Simulation summary

| crystal | symmetry | case | functional | result |
|---|---|---|---|---|
| RuTa5 | Cmmm, #65 | - | DFT-LDA | density of states within about 0.2 eV of the Fermi level 0.747 states/eV per atom |
| CMoSi2WY2 | Cm, #8 | +1% strain applied along the [001] axis | r2SCAN meta-GGA | density of states within about 0.2 eV of the Fermi level 0.240 states/eV per atom; energy relative to the unstrained cell 0.897 meV/atom; uniaxial stress, positive in tension 1.665 GPa |